RbIO3 in R3m was studied in DFT (r2SCAN), where its energy above hull equals 0.0 meV/atom, its cohesive energy equals 3.11 eV/atom, its density equals 4.61 g/cm³ and its formation energy with spin-orbit coupling equals -0.993 eV/atom. In the lab, it shows a density of 4.56 g/cm³.